With r2SCAN+rVV10//rev-vdW-DF2, we obtain for PhEt adsorbed on Ru(10-11) (PhEt: ethylbenzene) (remark: the same calculation in rev-vdW-DF2 missed its lab check) an adsorption energy, with more negative values meaning stronger binding of -3.26 eV and a ΔE_form (ref. CH4(g) and H2(g)) of 5.31 eV.
Calculations on F on O's site next to interstitial H in beta-Ga2O3 (space group C2/m) (charge 0, on the O site with 3 Ga at 1.84 to 1.94 Å, atom: F with 3 Ga at 1.94 to 2.14 Å and 1 O at 2.51 Å, part of the defect) with PBEsol ΔSCF on r2SCAN geometries (remark: such values missed their lab check, which had only other elements) yield a F 1s core-level binding energy shift relative to substitutional F on the O site in charge state +1 of -0.79 eV.
With RPBE//rev-vdW-DF2, we obtain for the bond scission of adsorbed BCl3 that gives BCl2* and Cl* on molybdenum (321) (remark: a reactant or product has no intact minimum) an activation energy from the adsorbed reactant of 0.04 eV and an energy of the activated complex relative to the reactant in the gas phase of -1.26 eV.
Calculations on Ruddlesden-Popper Sr4Ti3O10 with 1 Hf for Ti in 2 formula units (stress-free, space group C2/m) with r2SCAN+rVV10 (remark: not checked against measurements) yield an O character of the VBM of 0.98 and a fraction of Ti character at the bottom of the conduction band of 0.95.
Calculations on the gas-phase protolysis Ru(C2H5)Cp(CO)2 + HCOOH → Ru(C2H5)(HCOO)(CO)2 + CpH with ωB97X-D3(BJ) yield a r(Ru–O) for the bond formed in the first product of 2.15 angstrom, a Mayer bond index for the Ru-O bond formed in the first product of 0.76, a partial atomic charge (Hirshfeld) on Ru in product 1 of 0.43 e, a r_H–C (new bond in product 2) of 1.11 angstrom and a Mayer bond order (MBO) of the newly formed H–C bond in the second product of 0.92.
With HSE06 + Boltzmann transport with a constant relaxation time, we obtain for orthorhombic C5Y4 (space group Pbam) (geometry optimized at the r²SCAN level, axis convention c < a < b) (remark: the same calculation in r2SCAN missed its lab check on Hall coefficients for a constant mean free path) an ordinary low-field Hall coefficient RH for B ∥ a at 295 K (negative for electrons) of -3.89 ×10⁻¹⁰ m³/C, a normal Hall coefficient at 295 K (low field along b, negative for n-type conduction) of -3.66 ×10⁻¹⁰ m³/C, a low-field ordinary Hall coefficient RH at 295 K for B ∥ c of 11.4 ×10⁻¹⁰ m³/C and an ordinary ⟨RH⟩ (295 K, B → 0, orientation average) of 1.29 ×10⁻¹⁰ m³/C.
Calculations on wurtzite GaN co-doped with Zn (4.17% of cation sites) and Ta (2.08% of cation sites) (σ = 0, Ga45Zn2TaN48 SQS (one configuration), lowest path found for P reversal of 48 f.u., no constraint on the path) with DFT (r2SCAN) (remark: not checked against measurements) yield a polarisation switching barrier of 110.2 meV per formula unit.
Calculations on the reaction Si-H* + SiMe3(NMe2) → Si-SiMe3* + HNMe2 (SiMe3(NMe2) = (dimethylamino)trimethylsilane) on Si0.5Ge0.5(100)(2×1) at 1 ML H coverage (one H on each dimer atom) (lateral cell area: 1.22 nm²) with HSE06-D3(BJ)//r2SCAN+rVV10 (remark: r2SCAN+rVV10 missed its lab check on barriers; one random arrangement of the alloy) yield an Ea from the adsorbed state of 1.14 eV and a transition-state energy referenced to the reactants at infinite separation of 0.55 eV.
With ωB97M-V//ωB97X-D3(BJ), we obtain for the gas-phase silylation reaction Si(OCH3)4 + SiH4 → CH3OSi(OCH3)(SiH3)OCH3 + CH3OH (remark: not checked against measurements) a molar reaction enthalpy ΔrH at T = 298 K of 140.9 kJ/mol, a Gibbs free energy of reaction at 100 °C and 1 bar of 124.4 kJ/mol, a Gibbs free energy of reaction at 200 °C and 1 bar of 119.7 kJ/mol, a Gibbs free energy of reaction at 300 °C and 1 bar of 115.0 kJ/mol and a Gibbs free energy of reaction at 400 °C and 1 bar of 110.2 kJ/mol.
With B2GP-PLYP-D3(BJ)//ωB97X-D3(BJ), we obtain for the gas-phase ion-pair formation e⁻ + TiF4(OMe2) → TiF3(OMe2)⁺ + F⁻ + e⁻ (remark: not checked against measurements) a 0 K thermochemical threshold energy of 8.97 eV.
With HSE06 on r2SCAN+rVV10 geometries, we obtain for layered hexagonal Ga0.75Sc0.25N held planar, containing substitutional oxygen on 12.5% of anion sites compensated by vacancies on 4.17% of cation sites (zero stress, one Ga34Sc12N42O6 special quasirandom structure (SQS)) (remark: this method missed its lab check) a calculated energy gap (counting any defect levels) of 2.91 eV.
Calculations on wurtzite AlN co-doped with Mg (8.33% of cation sites) and Si (8.33% of cation sites) ((0001) layer biaxially strained by -1%, one Al40Mg4Si4N48 quasirandom cell, no configurational averaging) with DFT-PBEsol (remark: not checked against measurements) yield a unit-cell edge length a of 3.087 angstrom and a c of 5.024 angstrom.
With r2SCAN-D4//ωB97X-D3(BJ), we obtain for cleavage of the SiHBr–F bond in gas-phase SiHFBr (remark: not checked against measurements) a bond dissociation energy at 0 K of 5.35 eV.
With DFT (r2SCAN), we obtain for Nb interstitial in a-WN (initially placed in the largest voids and relaxed, averaged over sites) (remark: this method missed its lab check; a learned potential made the glass; single hops understate the barrier to diffusion) a lowest hopping barrier (single jump) of 1.40 eV and a saddle-point energy of the lowest-barrier hop relative to bulk Nb of 0.48 eV.
Calculations on a Ge-centred dangling bond with Si₂Ge back-bonds near the SiO2/Si0.25Ge0.75(001) interface with Si0.25Ge0.75 at its own relaxed lattice constant (0.9 Å into the Si0.25Ge0.75 from interface 1, total charge 0, reaction: Ge-H → bare Ge + H in a nearby bond) with RPBE (remark: one path at one site in one model; the same calculation in HSE06 missed its lab check) yield an activation barrier in the forward direction of 1.88 eV.
Calculations on the gas-phase ion-pair formation e⁻ + Si(OEt) → Si⁻ + OEt⁺ (rearranged) + e⁻ with CCSD(T)//ωB97X-D3(BJ) (remark: not checked against measurements) yield a 0 K thermochemical threshold energy of 9.46 eV.
Calculations on a Si atom (bonded to 2 N and 2 C) of intact adsorbed SiMe2(NMe2)2 on hydroxylated m-HfO2(-111) with terminal and bridging OH coverages of 2.3 and 2.3 nm⁻² (adsorption density 0.76 nm⁻²) with PBEsol ΔSCF on r2SCAN+rVV10 geometries (remark: not checked against measurements) yield a Si 2p3/2 binding energy shift with respect to Si bound to 2 N and 2 C in gas-phase bis(dimethylamino)dimethylsilane of 0.28 eV.
Calculations on the reaction AlH(acac)* → Al(acac)* + H* on Ni(111) (acac: acetylacetonate) with r2SCAN+rVV10//rev-vdW-DF2 (remark: the same calculation in rev-vdW-DF2 missed its lab check) yield an activation energy from the adsorbed reactant of 0.05 eV.
Calculations on ruthenium cluster containing 3 atoms, supported on rhodium(111) (most stable configuration found, no reaction with the surface) with r2SCAN+rVV10 (remark: this method missed its lab check; the slab's magnetism may be an artefact; its magnetic state differs between methods) yield an Eb/n relative to isolated adatoms (positive = attractive) of 0.52 eV, a ΔE for detaching one adatom to infinite separation on the surface of 1.03 eV, an energy per atom above the bulk-metal reference of 1.56 eV and an average energy per atom needed to remove all atoms of the cluster from the surface to vacuum as free atoms of 5.11 eV.
With r2SCAN+rVV10, we obtain for Sn(NMe2)4 adsorbed on bare Ge(100), with buckled dimers (p(2×2)) (coverage 0.78 per nm², reacted: split into SnC6H18N3 (on Ge) and C2H6N (on Ge), 1 Sn-N bond opened) (remark: this method missed its lab check; other products may be lower) a reactive adsorption energy from the gas (negative if exothermic) of -4.34 eV.
With scalar-relativistic PBE0, we obtain for an isolated pair of neutral Au and Hg atoms (lowest electronic state found, classical scattering by the repulsive part of the potential, by centre-of-mass energy) (remark: not checked against measurements) a momentum-transfer cross section at 100 eV of 6.13 Å², a momentum-transfer cross section at 300 eV of 4.06 Å², a momentum-transfer cross section at 1000 eV of 2.38 Å² and a momentum-transfer cross section at 3000 eV of 1.38 Å².
Calculations on hexagonal ILa2Ni2 (space group P-6m2) (DFT-r2SCAN optimised crystal structure) with r2SCAN + Boltzmann transport with a constant relaxation time (remark: this method missed its lab check on Hall coefficients for a constant mean free path; without dispersion, so weakly bound layers or chains may lie too far apart; the mean Hall coefficient's sign depends on the scattering that is assumed; so anisotropic that a polycrystal's value can lie far from the mean) yield an ordinary low-field Hall coefficient RH for B ∥ a at 295 K (negative for electrons) of -1.97 ×10⁻¹⁰ m³/C, a low-field ordinary Hall coefficient RH at 295 K for B ∥ c of 10.3 ×10⁻¹⁰ m³/C and an ordinary ⟨RH⟩ (295 K, B → 0, orientation average) of 2.12 ×10⁻¹⁰ m³/C.
With r2SCAN+rVV10, we obtain for the reaction HfCl4 → HfCl3* + Cl* at a full inhibitor layer of CF3COOH (bound by CF3COOH → C2O2F3* + ½ H2; 6.1 per nm²) on bare Cu(111) (1.48 nm² cell) (remark: the inhibitors move aside, over an unknown barrier) a Bader net atomic charge of the reacting Cu at the saddle point of 0.13 e, a Bader net atomic charge of the reacting Hf at the saddle point of 2.48 e and a Bader net atomic charge of the reacting Cl at the saddle point of -0.67 e.
With DFT (r2SCAN), we obtain for the (P_In + Si_In) complex in indium phosphide (charge +1, Cs symmetry, local vibrational mode: the 6th highest of 10 found about its light atoms, in a phonon gap) (remark: its lab check passed, but had no case like this; the defect has a further local mode, which wasn't calculated; further local modes may be missing) a harmonic vibrational frequency of 225 cm^-1 and an ω_harm (defect ²⁸Si → ³⁰Si) of 224 cm^-1.
Calculations on Mo(PF3)5 adsorbed on Si-terminated tetragonal MoSi2(112) precovered with 15.7 Si per nm² (1.65 nm² cell) with rev-vdW-DF2 (remark: this method missed its lab check on clean surfaces; the surface itself rearranges; the layer rearranges into a lower form than its reference; the search may have missed a lower arrangement of the layer; the layer is metastable) yield a ΔE_form (ref. Mo(s), HF(g), PH3(g), H2(g)) of -11.22 eV and a shift in adsorption energy vs. the clean surface (positive if weaker) of -0.81 eV.
With RPBE at r2SCAN's lattice, we obtain for the (Al_Si + F_i) complex in 4H-silicon carbide (space group P6_3mc) (4H polytype, charge 0, Cs symmetry, local vibrational mode: the 2nd highest of 4, mostly of atoms other than the defect's F and Al, in a phonon gap) (remark: its lab check passed, but had no case like this) a harmonic vibrational frequency of 702 cm^-1.
With r2SCAN + transition-state theory with a kT/h prefactor, we obtain for an O vacancy near the SiO2/Si0.75Ge0.25(001) interface, with Si0.75Ge0.25 strained to Si (0.1 Å into the amorphous SiO2 from interface 1, total charge 0, reaction: Si-Si + H2O → Si-OH + H-Si) (remark: one path at one site in one model; not checked against measurements) a log10 of the forward rate constant (s⁻¹) from the ZPE-corrected barrier at 125 °C of -5.0, a log10 of the forward rate constant (s⁻¹) from the ZPE-corrected barrier at 400 °C of 2.5, a log10 of the backward rate constant in s⁻¹, including ZPE correction, at 125 °C of -20.6 and a log10 of the backward rate constant in s⁻¹, including ZPE correction, at 400 °C of -6.7.
Calculations on the reaction [C5HF6O2]* + Ru(tmm)(CO)3 → [C5HF6O2]Ru(tmm)(CO)2* + CO (Ru(tmm)(CO)3 = tricarbonyl(trimethylenemethane)ruthenium) at a full inhibitor layer of hexafluoroacetylacetone (enol) (bound by Hhfac → C5HO2F6* + ½ H2; 2.8 per nm²), less one molecule per cell, on pristine (100) surface of TiN (1.78 nm² periodic slab, gas held at 10 Pa) with transition-state theory on r2SCAN+rVV10 (remark: not checked against measurements; a structure isn't fully relaxed; from a constrained structure, not a true saddle; its electronic state is in doubt; the final products' energy is unknown; with estimated vibrations) yield a log₁₀ of the net reaction rate per surface site (s⁻¹) at 150 °C, side reactions ignored of -29.9, a log₁₀ of the net reaction rate per surface site (s⁻¹) at 250 °C, side reactions ignored of -24.6 and a log₁₀ of the net reaction rate per surface site (s⁻¹) at 350 °C, side reactions ignored of -21.0.
Calculations on C on Si's site next to interstitial N in diamond cubic Si (space group Fd-3m) (charge -1, Cs symmetry, local vibrational mode: the 3rd highest of 5) with RPBE at r2SCAN's lattice yield a harmonic mode frequency ω (64-site supercell, Brillouin zone sampled at one point) of 638 cm^-1.
Calculations on the reaction Ir(acac)3(g) + 21/2 O2(g) → Ir(s) + 9 CO2(g) + 6 CO(g) + 15/2 H2(g) + 3 H2O(g) (acac: acetylacetonate) with ωB97M(2) with measured sublimation enthalpies (remark: the same calculation in ωB97M-V missed its lab check) yield a 298 K reaction enthalpy of -38.52 eV.
With DFT-PBEsol, we obtain for monoclinic CuZr2 (space group C2/m) (r2SCAN-optimized geometry with lattice parameters b < c < a) a mean Fermi velocity vF of 2.78 ×10⁵ m/s.
Calculations on gaseous NiI (name: nickel monoiodide) with ωB97M-V//ωB97X-D3(BJ) (remark: not checked against measurements; probably a little low, as the bonds to iodine come out too short) yield an EA (vertical) of 1.27 eV.